When TbAuSi (space group P63mc) is calculated with DFT (r2SCAN), the mean atomic volume is 20.7 Å^3/atom. When tetragonal Al1 Ge1 H1 Sc1 (space group P4/nmm) is calculated with DFT (r2SCAN), the mean atomic volume is 13.9 Å^3/atom. When monoclinic Mo3 Na4 O14 W1 (space group P21) is calculated with DFT (r2SCAN), the mean atomic volume is 12.3 Å^3/atom. We ran r2SCAN+rVV10 on rhombohedral Na1 Sb1 Te2 (space group R-3m) and found that its mean atomic volume is 31.0 Å^3/atom.